First-principles data

Formula; System; Theory; Remark; Breaking Rh-C bond distance at the TS [Å]; C···O distance in the TS geometry (bond making) [Å]; Transition-state imaginary-mode wavenumber with immobile slab atoms, sign dropped [cm⁻¹]; Q_ads^TS (Bader, net) [e]; ΔZPE‡ (forward) [eV]
the reaction Rh(MeCp)(chd)* + O* → Rh(MeCp)* + cyclo[CH(O)CHCH2CH2CHCH]* on Rh(211) precovered with 7.9 O per nm²; 1.78 nm² cell, chd: 1,3-cyclohexadiene; rev-vdW-DF2; "the layer rearranges into a higher form than its reference, and a lower one may exist; the barrier may be too low, as DFT didn't follow the whole path; an earlier saddle may be higher"; 3.14; 1.75; 543; -0.15; -0.10